Simulation summary

| compound | symmetry | theory | result |
|---|---|---|---|
| elpasolite K2NaScF6 | Fm-3m, No. 225 | DFT (r2SCAN) | NN Sc–F separation 2.01 Å; NN Na–F separation 2.21 Å; NN K–F separation 2.98 Å |
| SrHCl | P4/nmm | DFT (r2SCAN) | NN Sr–H separation 2.49 Å; NN Sr–Cl separation 3.08 Å |
| LiBaP | P63/mmc | r2SCAN+rVV10 | NN Li–P separation 2.60 Å; NN Li–Ba separation 3.38 Å |
| CsLaS2 | R-3m | r2SCAN+rVV10 | NN La–S separation 2.92 Å; NN Cs–S separation 3.52 Å |
| Li5 Nb1 O5 | C2/c, No. 15 | DFT (r2SCAN) | NN Nb–O separation 1.86 Å; NN Li–O separation 1.90 Å |
| O6 Ru1 Sr3 | P1, No. 1 | DFT (r2SCAN) | NN Ru–O separation 1.79 Å; NN Sr–O separation 2.31 Å |
| Er2CuGe4O12 | P-1 | DFT (r2SCAN) | NN Ge–O separation 1.73 Å; NN Cu–O separation 1.95 Å; NN Er–O separation 2.22 Å |
| NiHf2S4 | Cm | DFT (r2SCAN) | NN Ni–S separation 2.18 Å; NN Hf–S separation 2.51 Å |
| Ca4 Se5 Sr1 | C2/m, No. 12 | r2SCAN+rVV10 | NN Ca–Se separation 2.93 Å; NN Sr–Se separation 3.05 Å |
| As4 Cd2 Si1 Sn1 | I-42m, No. 121 | r2SCAN+rVV10 | NN Si–As separation 2.37 Å; NN Cd–As separation 2.61 Å; NN Sn–As separation 2.66 Å |
| LaAgOTe | P4/nmm | DFT (r2SCAN) | NN La–O separation 2.41 Å; NN Ag–Te separation 2.90 Å |
| Cu6 La6 O17 | C2/m, No. 12 | DFT (r2SCAN) | NN Cu–O separation 1.82 Å; NN La–O separation 2.38 Å |
| Cu1 F6 Rh1 | R-3, No. 148 | DFT (r2SCAN) | NN Cu–F separation 1.94 Å; NN Rh–F separation 1.94 Å |
| Cu1 F6 Pd2 | P4_2/mnm, No. 136 | DFT (r2SCAN) | NN Cu–F separation 1.92 Å; NN Pd–F separation 2.12 Å |
| Fe1 Pd2 Se2 | Ibam, No. 72 | DFT (r2SCAN) | NN Fe–Se separation 2.42 Å; NN Pd–Se separation 2.53 Å |
| NaH2PO4·H2O | Pna2_1, No. 33 | DFT (r2SCAN) | NN H–O separation 0.97 Å; NN P–O separation 1.50 Å; NN Na–O separation 2.34 Å |
| cubic yttrium oxyfluoride | F-43m, No. 216 | DFT (r2SCAN) | NN Y–F separation 2.33 Å; NN Y–O separation 2.33 Å |
| cotunnite-type calcium fluoride | - | DFT (r2SCAN) | NN Ca–F separation 2.29 Å |
| Co1 La2 O6 Zn1 | R-3, No. 148 | r2SCAN+U | NN Co–O separation 1.88 Å; NN Zn–O separation 2.04 Å; NN La–O separation 2.44 Å |
| Pb3Zr2TiO9 | Cm | DFT (r2SCAN) | NN Ti–O separation 1.77 Å; NN Zr–O separation 2.01 Å; NN Pb–O separation 2.38 Å |
| bismuth scandate (BiScO3) | C2/m, No. 12 | DFT (r2SCAN) | NN Sc–O separation 2.09 Å; NN Bi–O separation 2.11 Å |
| Hf1 N3 Y2 | P-3m1, No. 164 | DFT (r2SCAN) | NN Hf–N separation 2.28 Å; NN Y–N separation 2.39 Å |
| SrB2S4 | R-3 | DFT (r2SCAN) | NN B–S separation 1.79 Å; NN Sr–S separation 3.04 Å |
| Tl2PaF7 | C2/c | DFT (r2SCAN) | NN Pa–F separation 2.17 Å; NN Tl–F separation 2.74 Å |
| Ni2B | I4/mcm | DFT (r2SCAN) | minimum B–B interatomic distance 2.11 Å; NN Ni–B separation 2.11 Å |
| S1 Se2 Sr3 | P-3m1, No. 164 | r2SCAN+rVV10 | NN Sr–S separation 3.04 Å; NN Sr–Se separation 3.11 Å |
| Ba1 Eu2 O5 Pt1 | P-4b2, No. 117 | DFT (r2SCAN) | NN Pt–O separation 1.99 Å; NN Eu–O separation 2.27 Å; NN Ba–O separation 2.95 Å |
| La3 Nb1 O7 | C222_1, No. 20 | DFT (r2SCAN) | NN Nb–O separation 1.95 Å; NN La–O separation 2.34 Å |
| thorium nitride fluoride (ThNF) | R-3m, No. 166 | DFT (r2SCAN) | NN Th–N separation 2.37 Å; NN Th–F separation 2.61 Å |
| Ge2 Rh2 Yb1 | I4/mmm, No. 139 | DFT (r2SCAN) | NN Rh–Ge separation 2.44 Å; NN Yb–Ge separation 3.18 Å |
| Ba3Nb5O15 | P4/mbm | DFT (r2SCAN) | NN Nb–O separation 1.96 Å; NN Ba–O separation 2.80 Å |
| Cd1 Sn1 Te4 Tl2 | I-42m, No. 121 | r2SCAN+rVV10 | NN Sn–Te separation 2.78 Å; NN Cd–Te separation 2.87 Å; NN Tl–Te separation 3.57 Å |